Relaxed structures from a DFT study of interstitial H at the As core of the 90° Shockley partial in AlAs (F-43m)

They can include metastable forms and reference structures, such as a clean host or a free molecule. Learned potentials proposed many of the starting structures, and made any amorphous part.

The defect in the dipole's cell (Al288As288H, charge +1), relaxed in r2SCAN:
577
Lattice="19.6482 -19.728 0.0167 22.0094 19.728 -0.0284 0 0 16.0645" pbc="T T T"
Al 22.739 -16.025 0.012
As 15.692 -13.553 0.013
As 22.637 -13.563 0.007
Al 18.021 -12.729 0.011
As 10.995 -10.257 0.025
As 17.984 -10.267 0.008
Al 20.308 -9.45 0.006
As 20.342 -6.987 0.006
As 27.23 -7.006 0.003
Al 22.66 -6.166 0.002
Al 29.538 -6.225 0.023
Al 8.612 -6.119 0.019
As 29.605 -3.752 0.02
As 36.281 -3.799 -0.004
As 8.518 -3.666 0.018
As 22.789 -3.699 0
Al 3.816 -2.863 0.009
Al 18.207 -2.87 0.002
As 18.573 -0.427 -0.005
Al 1.104 0.417 0.014
Al 7.93 0.402 0.038
As 35.506 2.83 0.032
As 21.177 2.875 0
Al 23.493 3.72 0.011
Al 37.829 3.715 -0.007
Al 16.682 3.758 -0.001
As 16.752 6.2 0.007
As 23.633 6.175 0
Al 19.046 7.004 0.001
Al 25.956 7.004 0.015
Al 33.007 6.988 0.01
As 12.155 9.42 -0.011
As 19.066 9.455 0.006
As 25.998 9.461 0.002
Al 14.455 10.213 0.028
Al 21.364 10.285 -0.003
Al 28.325 10.289 0.016
As 21.323 12.744 -0.007
As 28.3 12.749 -0.005
Al 16.72 13.478 -0.002
Al 23.63 13.569 -0.011
As 23.513 16.027 -0.024
Al 18.889 16.826 -0.022
As 3.438 -0.417 0.071
Al 30.631 3.662 0.125
As 30.664 6.131 0.051
As 14.43 12.663 0.075
Al 31.921 -3.026 0.232
Al 13.974 0.615 0.25
As 32.48 -0.613 0.747
Al 11.649 0.605 1.359
As 34.782 -0.617 1.753
As 12.259 -3.575 1.858
As 28.85 -0.476 1.941
Al 24.364 0.427 1.938
As 10.967 2.931 1.92
As 16.99 -16.843 2.02
Al 19.305 -16.012 2.02
As 19.181 -13.556 2.017
As 26.068 -13.527 1.99
Al 14.492 -12.753 2.021
Al 21.494 -12.736 2.014
As 14.481 -10.274 2.015
As 21.456 -10.277 2.011
As 28.339 -10.28 1.997
Al 23.763 -9.452 2.011
Al 30.653 -9.53 2.009
Al 9.832 -9.39 2.037
Al 16.82 -9.444 2.017
As 30.643 -7.093 2.016
As 16.858 -6.976 2.021
As 23.79 -6.993 2.009
As 9.843 -6.902 2.023
Al 19.196 -6.16 2.015
Al 26.098 -6.191 2.007
Al 12.195 -6.056 1.953
As 5.031 -3.669 2.026
As 19.33 -3.697 2.018
As 26.195 -3.725 2.001
Al 35.152 -3.052 2.019
Al 21.667 -2.863 2.004
Al 28.5 -2.94 2.017
Al 14.701 -2.815 1.986
As 22.019 -0.411 1.986
Al 17.539 0.409 2.034
Al 39.328 0.432 1.972
As 4.229 2.868 1.999
As 17.76 2.87 2.009
As 24.692 2.878 1.991
Al 34.208 3.596 2.026
Al 20.057 3.708 2.013
Al 27.053 3.689 2.01
Al 6.493 3.753 1.962
Al 13.231 3.794 1.969
As 34.158 6.089 2.006
As 13.295 6.23 2.004
As 20.176 6.166 2.01
As 27.142 6.155 2.009
Al 8.716 7.006 1.957
Al 15.601 6.987 2.014
Al 22.481 7.004 2.01
As 15.611 9.432 2.032
As 22.52 9.464 2.008
As 29.517 9.456 2.023
Al 17.905 10.252 2.015
Al 24.834 10.297 2.01
As 17.867 12.706 2.017
As 24.81 12.758 2.001
Al 20.156 13.547 2.002
Al 27.131 13.598 2.005
As 20.039 16.006 1.988
Al 22.327 16.849 1.983
As 21.992 19.303 1.986
Al 32.933 -6.313 2.124
Al 7.358 -2.79 2.059
As 15.268 -0.421 2.064
Al 4.646 0.423 2.054
Al 29.484 6.976 2.06
As 7.024 -0.343 2.179
As 31.769 2.785 2.158
As 32.892 -3.872 2.267
Al 31.078 0.413 2.476
As 11.792 -0.389 3.674
Al 11.202 -2.759 3.928
As 38.116 -0.424 3.919
Al 27.698 0.414 3.896
Al 35.743 0.419 3.89
Al 9.866 3.781 3.949
As 20.45 -16.852 4.025
Al 22.752 -16.025 4.027
As 15.685 -13.563 4.023
As 22.635 -13.569 4.022
Al 18.015 -12.737 4.022
Al 24.933 -12.745 4.014
As 10.996 -10.27 4.035
As 17.985 -10.276 4.02
As 24.888 -10.293 4.016
Al 20.308 -9.456 4.019
Al 27.19 -9.5 4.008
Al 13.323 -9.394 4.014
As 27.186 -7.058 4.015
As 20.345 -6.995 4.017
As 13.34 -6.908 3.993
Al 29.5 -6.345 4.023
Al 22.66 -6.166 4.014
Al 15.701 -6.12 4.026
Al 8.685 -6.002 4.034
As 29.492 -3.922 4.008
As 36.284 -3.774 4.049
As 15.803 -3.655 4.035
As 22.786 -3.704 4.009
As 8.714 -3.49 4.038
Al 3.795 -2.872 4.024
Al 18.184 -2.852 4.022
Al 25.101 -2.883 4.004
As 3.445 -0.422 4.016
As 25.4 -0.424 3.975
Al 1.128 0.422 3.998
Al 14.086 0.392 4.037
Al 20.914 0.422 4.026
As 28.215 2.839 4.029
As 14.318 2.864 3.963
As 21.207 2.876 4.011
As 35.457 2.861 4.011
As 7.565 3.012 3.996
Al 16.612 3.688 4.005
Al 23.531 3.713 4.003
Al 37.805 3.705 3.988
As 16.719 6.147 4.02
As 9.859 6.227 3.959
As 23.648 6.177 4.01
Al 12.155 7.012 4.007
Al 19.019 6.974 4.015
Al 25.972 7.009 4.013
Al 32.997 6.971 4.019
As 19.052 9.431 4.018
As 12.15 9.451 4.017
As 26.023 9.478 4.012
Al 14.462 10.205 4.047
Al 21.351 10.271 4.015
Al 28.352 10.329 4.022
As 21.315 12.73 4.009
As 28.361 12.812 4.008
Al 16.721 13.495 4.033
Al 23.62 13.561 4.005
As 23.498 16.017 3.993
Al 18.882 16.849 3.986
As 18.577 -0.41 4.079
As 30.653 6.114 4.082
As 14.447 12.643 4.091
Al 30.621 3.635 4.152
Al 31.702 -3.048 4.269
Al 8.046 0.613 4.271
As 31.188 -0.625 4.802
Al 10.366 0.602 5.382
As 28.875 -0.622 5.776
As 34.806 -0.481 5.928
Al 39.306 0.421 5.936
As 10.978 2.935 5.936
As 16.967 -16.852 6.022
Al 19.29 -16.023 6.029
As 19.172 -13.565 6.032
As 26.066 -13.527 6.037
Al 14.525 -12.715 6.03
Al 21.487 -12.745 6.03
As 21.447 -10.285 6.029
As 28.34 -10.28 6.017
As 14.497 -10.248 6.018
Al 23.754 -9.462 6.021
Al 30.648 -9.509 6.043
Al 9.833 -9.394 6.04
Al 16.834 -9.436 6.026
As 16.871 -6.976 6.021
As 23.775 -7.006 6.024
As 9.843 -6.906 6.038
Al 19.206 -6.16 6.024
Al 26.084 -6.221 6.023
Al 12.192 -6.057 6.021
As 26.156 -3.766 6.021
As 5.008 -3.7 6.024
As 19.339 -3.702 6.019
As 12.249 -3.572 6.022
Al 28.463 -3.046 6.003
Al 21.675 -2.868 6.019
Al 35.127 -2.948 6.038
Al 7.323 -2.807 6.029
As 22.036 -0.419 6.025
Al 24.349 0.438 6
As 4.22 2.873 6.025
As 17.735 2.866 6.016
As 24.677 2.888 6.018
Al 13.263 3.725 5.981
Al 20.045 3.697 6.008
Al 27.026 3.711 6.005
Al 34.282 3.706 6.049
Al 6.493 3.752 6.03
As 13.289 6.178 6.001
As 20.169 6.158 6.02
As 27.133 6.172 6.026
As 34.205 6.167 6.024
Al 8.718 7.001 5.979
Al 15.59 6.97 6.03
Al 22.478 6.994 6.015
As 22.516 9.454 6.019
As 29.512 9.471 6.035
Al 17.905 10.237 6.028
Al 24.831 10.283 6.016
As 17.876 12.688 6.029
As 24.8 12.742 6.011
Al 20.158 13.552 6.015
Al 27.12 13.575 6.01
As 20.039 16.016 5.997
Al 22.329 16.857 5.999
As 22.006 19.315 5.973
As 30.641 -7.067 6.052
Al 32.942 -6.304 6.111
Al 14.662 -2.793 6.061
As 6.75 -0.411 6.103
Al 4.478 0.413 6.062
Al 17.369 0.418 6.069
Al 29.472 6.997 6.056
As 15.608 9.419 6.052
As 32.908 -3.859 6.198
As 14.987 -0.347 6.184
As 31.947 2.838 6.176
Al 32.595 0.456 6.486
As 10.221 -0.406 7.68
Al 10.838 -2.783 7.935
As 25.555 -0.423 7.95
Al 27.932 0.41 7.908
Al 35.97 0.394 7.886
As 20.438 -16.855 8.04
Al 22.739 -16.025 8.044
As 15.69 -13.553 8.04
As 22.636 -13.563 8.039
Al 18.019 -12.73 8.042
Al 24.927 -12.704 8.031
As 17.984 -10.268 8.039
As 24.899 -10.254 8.031
Al 20.308 -9.45 8.037
Al 27.21 -9.464 8.024
Al 13.334 -9.419 8.031
As 20.342 -6.988 8.037
As 27.23 -7.006 8.032
As 13.369 -6.95 8.008
Al 22.661 -6.165 8.034
Al 8.612 -6.12 8.048
Al 15.72 -6.145 8.031
As 29.604 -3.753 8.047
As 36.278 -3.797 8.026
As 8.518 -3.667 8.05
As 15.849 -3.69 8.026
As 22.79 -3.699 8.031
Al 3.816 -2.863 8.041
Al 18.207 -2.87 8.029
Al 25.111 -2.875 8.023
As 18.572 -0.428 8.022
As 38.269 -0.436 7.975
Al 1.104 0.417 8.045
Al 20.884 0.422 8.005
As 35.495 2.833 8.027
As 7.629 2.876 8.011
As 21.175 2.874 8.02
As 28.253 2.854 7.989
As 14.401 3.014 8.014
Al 23.491 3.719 8.004
Al 37.821 3.715 8.014
Al 9.883 3.764 7.951
Al 16.682 3.758 8.029
As 9.855 6.208 7.982
As 16.752 6.199 8.038
As 23.632 6.175 8.029
Al 12.16 6.979 8.011
Al 19.046 7.004 8.031
Al 25.957 7.004 8.025
Al 33.006 6.988 8.032
As 12.155 9.42 8.022
As 19.066 9.455 8.038
As 25.998 9.461 8.031
Al 21.364 10.285 8.028
Al 28.326 10.288 8.041
As 21.323 12.744 8.024
As 28.3 12.748 8.027
Al 16.719 13.481 8.03
Al 23.63 13.569 8.02
As 23.513 16.027 8.008
Al 18.887 16.827 8.01
As 10.995 -10.258 8.053
Al 29.538 -6.226 8.054
As 3.438 -0.417 8.103
Al 7.931 0.402 8.07
Al 30.639 3.66 8.12
As 30.664 6.13 8.06
Al 14.455 10.214 8.061
As 14.429 12.663 8.107
Al 31.919 -3.025 8.263
Al 13.973 0.615 8.281
As 32.478 -0.61 8.775
Al 11.649 0.605 9.392
As 34.78 -0.614 9.784
As 12.259 -3.574 9.89
Al 24.342 0.412 9.948
Al 26.968 3.718 9.914
As 16.986 -16.843 10.044
Al 19.303 -16.013 10.049
As 19.18 -13.557 10.047
As 26.067 -13.527 10.022
Al 21.494 -12.738 10.045
As 14.483 -10.272 10.045
As 21.455 -10.279 10.043
As 28.338 -10.28 10.029
Al 23.762 -9.454 10.042
Al 30.652 -9.53 10.042
Al 16.823 -9.444 10.048
As 30.643 -7.092 10.048
As 23.789 -6.995 10.04
Al 19.194 -6.162 10.045
Al 26.099 -6.196 10.037
Al 12.196 -6.055 9.984
As 19.324 -3.699 10.049
As 26.195 -3.73 10.032
Al 28.503 -2.951 10.047
Al 21.659 -2.868 10.032
Al 14.702 -2.815 10.017
As 28.855 -0.478 9.971
As 22 -0.415 10.012
Al 39.328 0.433 9.999
As 4.229 2.868 10.031
As 10.968 2.931 9.953
As 17.761 2.869 10.038
As 24.641 2.87 10.011
Al 34.258 3.6 10.038
Al 20.057 3.707 10.037
Al 6.492 3.753 9.995
Al 13.232 3.793 10.002
As 34.164 6.093 10.033
As 13.295 6.23 10.037
As 20.175 6.165 10.04
As 27.14 6.166 10.035
Al 8.716 7.006 9.989
Al 15.601 6.986 10.046
Al 22.479 7.005 10.036
As 22.52 9.464 10.039
Al 17.905 10.251 10.047
Al 24.834 10.295 10.038
As 17.868 12.706 10.048
As 24.81 12.756 10.033
Al 20.157 13.546 10.034
Al 27.131 13.596 10.037
As 20.039 16.005 10.018
Al 22.328 16.849 10.015
As 21.992 19.303 10.016
Al 14.5 -12.75 10.051
Al 9.834 -9.387 10.062
As 16.857 -6.976 10.052
As 9.843 -6.901 10.055
As 5.032 -3.67 10.058
Al 35.152 -3.05 10.051
Al 7.358 -2.791 10.091
As 15.268 -0.421 10.095
Al 4.646 0.422 10.086
Al 17.54 0.409 10.062
Al 29.487 6.978 10.05
As 15.611 9.431 10.064
As 29.517 9.455 10.054
Al 32.933 -6.313 10.156
As 7.024 -0.344 10.211
As 31.811 2.763 10.156
As 32.892 -3.872 10.298
Al 31.09 0.389 10.524
As 11.793 -0.389 11.707
As 38.124 -0.425 11.95
Al 27.612 0.258 11.92
Al 35.753 0.416 11.917
Al 24.933 -12.746 12.046
As 24.887 -10.293 12.048
Al 27.19 -9.501 12.04
Al 13.336 -9.384 12.047
As 27.186 -7.058 12.047
As 20.337 -7.002 12.049
As 13.343 -6.9 12.025
Al 22.651 -6.181 12.046
As 29.493 -3.922 12.043
As 22.761 -3.723 12.041
Al 25.073 -2.929 12.036
Al 11.203 -2.759 11.96
As 25.315 -0.475 12.005
As 3.445 -0.422 12.048
Al 1.128 0.422 12.029
As 27.785 2.736 12.049
As 14.321 2.863 11.996
As 21.195 2.874 12.043
As 35.473 2.861 12.043
As 7.565 3.012 12.029
Al 16.616 3.687 12.038
Al 23.509 3.722 12.035
Al 37.819 3.706 12.02
Al 9.866 3.781 11.982
As 9.858 6.228 11.991
As 23.643 6.18 12.042
Al 12.155 7.012 12.04
Al 19.02 6.973 12.047
Al 25.965 7.01 12.043
As 12.15 9.451 12.049
As 26.022 9.477 12.044
Al 21.351 10.27 12.047
As 21.315 12.729 12.041
As 28.361 12.809 12.04
Al 23.62 13.56 12.037
As 23.499 16.016 12.025
Al 18.885 16.847 12.017
As 20.448 -16.852 12.056
Al 22.751 -16.025 12.059
As 15.688 -13.562 12.055
As 22.634 -13.569 12.053
Al 18.018 -12.737 12.054
As 17.984 -10.278 12.052
As 11.005 -10.245 12.068
Al 20.306 -9.461 12.051
Al 29.501 -6.348 12.056
Al 15.704 -6.117 12.058
Al 8.685 -6.003 12.067
As 36.287 -3.775 12.079
As 15.802 -3.653 12.068
As 8.715 -3.49 12.071
Al 3.795 -2.873 12.056
Al 18.182 -2.852 12.054
As 18.572 -0.41 12.111
Al 14.089 0.391 12.069
Al 20.907 0.419 12.058
H 29.341 2.888 12.089
As 16.72 6.146 12.052
As 30.668 6.186 12.117
Al 33.042 7.009 12.05
As 19.052 9.429 12.05
Al 14.463 10.204 12.079
Al 28.351 10.327 12.054
As 14.448 12.642 12.123
Al 16.722 13.494 12.064
Al 31.101 3.806 12.209
Al 31.706 -3.054 12.302
Al 8.046 0.612 12.303
As 31.184 -0.625 12.844
Al 10.367 0.602 13.414
As 28.87 -0.623 13.818
As 28.34 -10.279 14.05
Al 28.463 -3.053 14.042
As 34.827 -0.487 13.958
Al 24.329 0.426 14.049
Al 39.31 0.421 13.969
As 10.979 2.935 13.968
Al 13.265 3.724 14.012
Al 20.047 3.696 14.049
As 13.29 6.178 14.033
Al 8.718 7.001 14.012
As 24.8 12.74 14.044
Al 20.158 13.551 14.047
Al 27.12 13.574 14.042
As 20.04 16.015 14.029
Al 22.33 16.856 14.031
As 22.009 19.315 14.005
As 16.968 -16.852 14.059
Al 19.292 -16.024 14.063
As 19.172 -13.565 14.065
As 26.065 -13.527 14.069
Al 14.538 -12.708 14.065
Al 21.488 -12.746 14.063
As 21.447 -10.287 14.062
As 14.501 -10.243 14.052
Al 23.754 -9.464 14.054
Al 30.648 -9.509 14.076
Al 9.835 -9.391 14.08
Al 16.837 -9.434 14.06
As 30.642 -7.067 14.085
As 16.87 -6.975 14.054
As 23.774 -7.009 14.057
As 9.843 -6.904 14.072
Al 32.943 -6.305 14.143
Al 19.204 -6.162 14.057
Al 26.084 -6.226 14.058
Al 12.193 -6.055 14.055
As 26.154 -3.77 14.055
As 5.008 -3.701 14.056
As 19.333 -3.704 14.053
As 12.249 -3.571 14.055
Al 35.133 -2.956 14.07
Al 21.667 -2.873 14.056
Al 7.322 -2.807 14.062
Al 14.663 -2.792 14.095
As 6.75 -0.411 14.135
As 22.019 -0.423 14.062
Al 4.477 0.413 14.095
Al 17.371 0.418 14.105
As 4.219 2.873 14.057
As 17.737 2.865 14.052
As 24.631 2.883 14.06
Al 34.356 3.716 14.106
Al 6.492 3.752 14.062
As 20.169 6.157 14.054
As 27.132 6.186 14.062
As 34.216 6.175 14.062
Al 15.591 6.969 14.062
Al 22.476 6.994 14.053
Al 29.476 7.002 14.131
As 15.608 9.418 14.084
As 22.516 9.453 14.053
As 29.512 9.472 14.07
Al 17.906 10.236 14.06
Al 24.831 10.282 14.052
As 17.877 12.687 14.061
As 32.912 -3.86 14.231
As 14.989 -0.347 14.218
Al 26.947 3.745 14.157
As 32.017 2.839 14.277
Al 32.622 0.427 14.521
As 10.221 -0.406 15.712
Al 35.976 0.392 15.925
As 13.369 -6.95 16.042
Al 10.838 -2.783 15.969
As 25.551 -0.423 15.987
As 38.274 -0.437 16.008
Al 27.924 0.413 15.953
As 7.628 2.876 16.042
As 28.249 2.855 16.043
As 14.401 3.014 16.047
Al 9.883 3.764 15.983
As 9.855 6.208 16.014
Al 12.16 6.979 16.042
As 20.438 -16.855 16.074
Al 24.927 -12.704 16.064
As 24.9 -10.254 16.065
Al 27.211 -9.464 16.058
Al 13.334 -9.419 16.066
Al 15.721 -6.145 16.065
As 15.849 -3.69 16.06
Al 25.11 -2.875 16.057
Al 20.886 0.422 16.052
